Calculated properties

* [SbBr(OH)$_2$(H$_2$O)] in water, singlet, see-saw structure: ωB97M-V/SMD//B3LYP-D4 with no outer waters IAO charge on Sb 1.49 e, IAO partial charge on coordinated Br -0.55 e, average IAO charge per hydroxide ligand -0.54 e, OH2 ligand group charge from intrinsic atomic orbital analysis 0.13 e, maximum hydrogen IAO charge 0.432 e